Compound	Symmetry	System	Method	Remark	Result
luzonite Ga3AlAs4	-	Ag interstitial defect (Ag_i), alloy with ordered site occupancies, growth conditions best suited to forming the defect, μ_Ag − μ_Ag(elemental) = 0 eV	r2SCAN with HSE06 band edges	a lower state may be missing; the guest may have taken a host atom's site; not checked against measurements	formation energy with Fermi level at valence band top (charge -1) 4.21 eV
dissociation of adsorbed CH3CH2I into adsorbed CH2CH2I and H on CH2CHCH2-precovered Ru(0001) (2.9 CH2CHCH2 per nm²)	-	lateral cell area: 1.02 nm²	rev-vdW-DF2	this method missed its lab check on clean surfaces' barriers; any barrier to entering the layer is left out	energy of the transition state relative to the gas-phase reactant -0.22 eV
Ti impurity in a Σ7 [-111](321) symmetric tilt boundary of FCC Rh	-	sitting substitutionally on Rh positions, solute excess counted as 3.7 solute atoms per nm²	PBEsol + Landauer transport	the same calculation in r2SCAN missed its lab check on pure metals' clean boundaries; the solute hardly binds there; the solute's site lies off the boundary plane; may not be converged	specific resistance added to the clean boundary's 0.125 fΩ m²; specific resistance 0.632 fΩ m²; mean electron reflection probability 59.2 %; Landauer conductance per area 0.9362 ×10¹⁵ S/m²
gaseous LaCl3(AsH3)	-	name: (arsine)trichlorolanthanum	binary-encounter-Bethe (BEB) theory on G0W0 levels//ωB97X-D3(BJ)	not checked against measurements	electron-impact ionization rate coefficient (Maxwellian electrons, kT = 2 eV) 5.8e-16 m³/s; electron-impact ionization rate coefficient (Maxwellian electrons, kT = 3 eV) 5.2e-15 m³/s; electron-impact ionization rate coefficient (Maxwellian electrons, kT = 5 eV) 3.4e-14 m³/s; electron-impact ionization rate coefficient (Maxwellian electrons, kT = 10 eV) 1.7e-13 m³/s
cubic IrAl	Pm-3m, No. 221	Pd dopant on an Ir site (PdIr)	PBEsol on r2SCAN geometries	not checked against measurements	solution energy (against bulk Pd and bulk Ir) 0.33 eV
4H-SiC(000-1), with one H on each top C atom, after adsorbing 4.1 HCl per nm²	-	0.98 nm² cell	r2SCAN+rVV10	a rebuilt layer, which a real surface needn't reach; from a provisional projection; on the hexagonally stacked one of this polytype's two terraces	mean ICOHP of the intact back bonds to C before the modification (surface Si bonded to 1 Cl of the added atoms) -7.27 eV; mean ICOHP of the intact back bonds to C after the modification (surface Si bonded to 1 Cl of the added atoms) -7.32 eV
cubic hafnium nitride (HfN)	Fm-3m, No. 225	Ta_Hf at the (111) CTB with a cation twin plane	PBEsol on r2SCAN geometries	not checked against measurements; the reference site may not be converged	segregation energy (on the site nearest the fault plane, negative if bound) -0.138 eV
α-cristobalite SiO2(101) with 4.9 single silanols per nm²	-	band of the Si-O stretch of OH bonded to Al and Si (one mode per cell) at the reacting site before the step Al-O-H* + Hf(NMe2)4 → Al-O-Hf(NMe2)3* + HNMe2 (earlier: AlMe3 monomer binds at O-H and loses Me as CH4, then H2O replaces the grafted group's Me with OH, releasing CH4 (twice)), 1.6 nm² cell	r2SCAN+rVV10	not checked against measurements; less sure, as it couples to atoms that were held	infrared intensity (per cell, field normal to the surface) 12 km/mol
dissociation of adsorbed AlH(CH3)2 into adsorbed AlH(CH3) and CH3 on the Al/Ni-terminated NiAl(110) surface bearing 3.7 cyclopentadienyl (Cp) per nm²	-	lateral cell area: 1.64 nm²	RPBE//rev-vdW-DF2	the barrier may be far too high, as the path may not begin at the reactant's lowest pose	reverse activation barrier from the separately adsorbed products 0.48 eV
gas-phase dissociative electron attachment e⁻ + ScPhCl2 → ScPhCl + Cl⁻	-	-	r2SCAN-D4//ωB97X-D3(BJ)	not checked against measurements	thermochemical threshold energy at 0 K 1.76 eV
cubic platinum dialuminide (PtAl2)	Fm-3m, No. 225	Na dopant on an Al site (NaAl), Δμi ≤ 0 and vacancy E_f ≥ 0 as the only bounds on the rich limits, no limits from other compounds	RPBE on r2SCAN geometries	not checked against measurements	solution energy (Pt-rich, Na from bulk Na) 0.55 eV; solution energy (Al-rich, Na from bulk Na) 1.87 eV
wurtzite AlN(0001) capacitor with short-circuited Pt(111) electrodes	-	8 cation planes thick, fcc Pt strained to fit the film, abrupt single-domain model, with 1/3 H added for each outermost cation at its top interface, at the bottom electrode	PBEsol on r2SCAN+rVV10 geometries	the same calculation in r2SCAN+rVV10 missed its lab check; an electrode reconstructed; includes any change in the interface's bonding	change in the electron barrier on polarization switching (pointing away from the electrode minus toward it) 0.03 eV